Q: What does r2SCAN+rVV10 give for full-Heusler AuBa$_2$Sb?
A: The crystal density is 7.12 g cm⁻³, the ΔE vs. competing phases is 12 meV/atom and the cohesive energy is 3.85 eV/atom.